Computed values

| compound | system | functional | remark | thermochemical threshold energy at 0 K [eV] |
|---|---|---|---|---|
| the gas-phase dissociative ionization e⁻ + ZrClBr3 → ZrBr3⁺ + Cl + 2 e⁻ | - | CCSD(T)//ωB97X-D3(BJ) | not checked against measurements | 12.57 |
| electron-impact dissociative attachment of SiBr2I2 gas forming SiBr2I and I⁻ | - | r2SCAN-D4//ωB97X-D3(BJ) | not checked against measurements | -0.24 |
| the gas-phase dissociative ionization e⁻ + SiCl3(NiPr2) → SiCl3⁺ + NiPr2 + 2 e⁻ | - | PBE0-D3(BJ)//ωB97X-D3(BJ) | not checked against measurements | 11.85 |
| Cl⁻ formation from gaseous CoCl2(AsH3) by electron-induced ion-pair dissociation, leaving CoCl(AsH3)⁺ | - | B2GP-PLYP-D3(BJ)//ωB97X-D3(BJ) | not checked against measurements | 7.51 |
| the gas-phase dissociative electron attachment e⁻ + InH3(py) → InH3⁻ + pyridine | py: pyridine | r2SCAN-D4//ωB97X-D3(BJ) | not checked against measurements | 0.19 |
| dissociative ionization of gaseous SiHClBrI into SiHClBr + I⁺ + 2 e⁻ by electron impact | - | PBE0-D3(BJ)//ωB97X-D3(BJ) | not checked against measurements | 13.43 |
| gas-phase dissociative ionization e⁻ + SbH2(OEt) → SbH(OEt) + H⁺ + 2 e⁻ | - | r2SCAN-D4//ωB97X-D3(BJ) | not checked against measurements | 16.28 |
| gas-phase dissociative ionization e⁻ + Se(OH)(OiPr) → Se(OiPr) + OH⁺ + 2 e⁻ | - | CCSD(T)//ωB97X-D3(BJ) | not checked against measurements | 15.81 |
| electron-impact dissociative attachment of VOBr3 gas forming VOBr2 and Br⁻ | - | ωB97M-V//ωB97X-D3(BJ) | not checked against measurements; unsure, as CCSD(T) disagrees | -0.94 |
| the gas-phase dissociative ionization e⁻ + HfCl4 → HfCl3⁺ + Cl + 2 e⁻ | - | B2GP-PLYP-D3(BJ)//ωB97X-D3(BJ) | not checked against measurements | 13.01 |
| gas-phase dissociative ionization e⁻ + Al(tBu)Cl2 → AlCl2⁺ + tBu + 2 e⁻ | - | ωB97M-V//ωB97X-D3(BJ) | not checked against measurements | 10.82 |
| reaction ZrOCl2(g) + e⁻ → ZrOCl⁺(g) + Cl(g) + 2e⁻ | - | ωB97M-V//ωB97X-D3(BJ) | not checked against measurements | 12.26 |
| reaction COCl2(g) + e⁻ → ClCO⁺(g) + Cl(g) + 2e⁻ | - | r2SCAN-D4//ωB97X-D3(BJ) | not checked against measurements | 11.73 |
| dissociative electron attachment to gas-phase TeOF4 yielding TeF4⁻ + O | - | B2GP-PLYP-D3(BJ)//ωB97X-D3(BJ) | not checked against measurements | -0.41 |
| dissociative ionization of gaseous Ge(O)H2 by electron impact to give rearranged Ge(O)H⁺, neutral H and 2 outgoing electrons | - | ωB97M-V//ωB97X-D3(BJ) | not checked against measurements; unsure, as CCSD(T) disagrees | 8.28 |
| dissociative ionization of gaseous MoO2I into MoOI + O⁺ + 2 e⁻ by electron impact | - | ωB97M-V//ωB97X-D3(BJ) | not checked against measurements | 19.82 |
| gas-phase dissociative electron attachment e⁻ + i-C4H10 → iPr + CH3⁻ | parent molecule: isobutane | PBE0-D3(BJ)//ωB97X-D3(BJ) | not checked against measurements | 3.62 |
| gas-phase dissociative ionization e⁻ + IrCp(CO)(PF3) → IrCp(PF3)⁺ + CO + 2 e⁻ | - | ωB97M-V//ωB97X-D3(BJ) | not checked against measurements; far from the other functionals | 9.79 |
| dissociative electron attachment to gas-phase CH2FBr yielding CH2Br⁻ + F | - | ωB97M-V//ωB97X-D3(BJ) | not checked against measurements | 3.80 |
| gas-phase dissociative ionization e⁻ + CH2NMe2 → CH3N(CH)CH3⁺ + H + 2 e⁻ | parent molecule: dimethylaminomethyl radical | B2GP-PLYP-D3(BJ)//ωB97X-D3(BJ) | not checked against measurements | 10.38 |
| gas-phase ion-pair formation e⁻ + Si(O)HMe → Si(O)Me⁺ + H⁻ + e⁻ | - | CCSD(T)//ωB97X-D3(BJ) | not checked against measurements | 11.00 |
| H⁻ formation from gaseous AlH2(NH3) by electron-induced ion-pair dissociation, leaving AlH(NH3)⁺ | - | r2SCAN-D4//ωB97X-D3(BJ) | not checked against measurements | 8.38 |
| gas-phase dissociative electron attachment e⁻ + GaMe2(OtBu) → GaMe(OtBu) + CH3⁻ | - | PBE0-D3(BJ)//ωB97X-D3(BJ) | not checked against measurements | 3.11 |
| gas-phase DEA channel ZnCl2(OH2) + e⁻ → ZnCl2⁻ + H2O | - | PBE0-D3(BJ)//ωB97X-D3(BJ) | not checked against measurements | -0.61 |